According to r²SCAN, Ba2ZnGa3Sn4 in P-4m2 has an atomic volume of 26.9 Å³ per atom.
At the r²SCAN level, ScZn2Al in P4/mmm shows a L* value of 78, an a* coordinate in CIELAB color space of -1, a CIE b* of 4 and a chroma C* of 4.
At the r²SCAN level, VGa in P21/m shows a Drude plasma energy ħΩ_p of 1.17 eV, a Fermi velocity vF (rms) of 2.30 ×10⁵ m/s, a resistivity–mean free path product (ρλ) of 92.1 ×10⁻¹⁶ Ω m², an ωp,min of 0.97 eV, a largest intraband plasma frequency of 1.40 eV and a product of bulk resistivity and mean free path (ρ0λ) along the optimal axis of 66.8 ×10⁻¹⁶ Ω m².
According to r²SCAN, YPd3In2 in P-3m1 has a Drude plasma energy ħΩ_p of 5.00 eV, a Fermi velocity vF (rms) of 6.46 ×10⁵ m/s, a resistivity–mean free path product (ρλ) of 13.5 ×10⁻¹⁶ Ω m², an ωp,min of 3.99 eV, a largest intraband plasma frequency of 5.43 eV and a product of bulk resistivity and mean free path (ρ0λ) along the optimal axis of 11.6 ×10⁻¹⁶ Ω m².
According to r2SCAN+rVV10, CdSnSbAs in Cc has a N_4p(EF) of As in states/(eV·As atom) of 0.003.
According to r2SCAN+rVV10, TlIn3Br4 in Cmmm has a shortest In–Br bond length of 3.27 angstrom and a shortest Tl–Br bond length of 3.29 angstrom.
At the r²SCAN level, Pt5Ge2 in P4/mmm shows a Pt 5d orbital occupancy per atom of 9.0, an occupied Pt 5d band centre relative to EF of -3.55 eV, a Ge 4s orbital occupancy per atom of 1.5, an occupied Ge 4s band centre relative to EF of -9.73 eV, a Ge 4p orbital occupancy per atom of 2.7 and an occupied Ge 4p band centre relative to EF of -5.14 eV.
According to r²SCAN, La2Pt4CuAl3 in P-4m2 has a wavelength of the dip in reflectivity of 530 nm and a dip reflectance of 48 %.
According to r²SCAN, Na2Sr2TeO6 in C2/m has an atomic volume of 16.6 Å³ per atom.
At the r²SCAN level, CaScBO4 in P21/m shows an E_above_hull of 86 meV per atom, a cohesive energy of the solid of 6.65 eV/atom and a density of 3.66 g/cc.
According to r2SCAN+rVV10, Cs2RbK3I6 in C2/m has a magnitude of the Rb quadrupole coupling constant of 3.58 MHz and a max. NQR freq. (Rb) of 1.86 MHz.
According to r²SCAN, LaSc(AsO4)2 in P-3m1 has a calculated energy band gap of 4.37 eV.
At the r2SCAN+rVV10 level, SrAg2PbCl8 in P-1 shows a magnitude of the Ag spin magnetic moment with spin-orbit coupling of 0.34 μ_B.
According to r²SCAN, SrRu2BP in I4mm has a Ru 4d orbital occupancy per atom of 7.5, an occupied Ru 4d band centre relative to EF of -2.97 eV, a B 2p orbital occupancy per atom of 2.4, an occupied B 2p band centre relative to EF of -3.49 eV, a P 3p orbital occupancy per atom of 3.6 and an occupied P 3p band centre relative to EF of -4.62 eV.
At the r²SCAN level, K3EuGe2O7 in P63/mmc shows a shortest Ge–O bond length of 1.74 angstrom, a shortest Eu–O bond length of 2.29 angstrom and a shortest K–O bond length of 2.93 angstrom.
At the r²SCAN level, Y6ScPd3 in Cmc21 shows a Drude plasma energy ħΩ_p of 1.16 eV, a Fermi velocity vF (rms) of 1.25 ×10⁵ m/s, a resistivity–mean free path product (ρλ) of 50.5 ×10⁻¹⁶ Ω m², an ωp,min of 0.78 eV, a largest intraband plasma frequency of 1.51 eV and a product of bulk resistivity and mean free path (ρ0λ) along the optimal axis of 32.2 ×10⁻¹⁶ Ω m².
At the r2SCAN+U level, PdCrF6 in R-3 shows an elastic modulus c11 of 84.3 GPa, an elastic modulus c12 of 12.4 GPa, an elastic modulus c13 of 44.8 GPa, an elastic modulus c33 of 111 GPa, an elastic modulus c44 of 52.8 GPa and an elastic modulus c14 of -23.4 GPa.
According to r2SCAN+U, Mn3Ti3Sb2O16 in P1 has a total spin moment (SOC included) of 11.00 μB per formula unit.
At the r2SCAN+SOC level, ordered BiTe0.5S2.5 in Cmcm shows a bandgap (r2SCAN, SOC included) of 0.39 eV.
At the r2SCAN+rVV10 level, KLiUTe3 in Cmcm shows a magnitude of the U spin magnetic moment with spin-orbit coupling of 2.03 μ_B.
At the r2SCAN+rVV10 level, La4BiTe3 in R-3m shows a DOS at the Fermi level (SOC included) of 0.59 per eV per atom.
At the r2SCAN shifted to the HSE06 gap level, TmP5O14 in C2/c shows a refractive index at 589 nm normal to the bc plane of 1.59, a n (E ∥ b, λ = 589 nm) of 1.61 and a n (E ∥ c, λ = 589 nm) of 1.62.
According to HSE06, C14H9IN4O2 in P21 has a calculated minimum direct energy gap of 2.66 eV, a calculated band-gap energy (incl. SOC) of 2.60 eV and a calculated direct band gap with SOC of 2.62 eV.
At the r²SCAN level, Y2Pt3AuSi4 in P-4m2 shows a DOS at the Fermi level (SOC included) of 0.36 per eV per atom.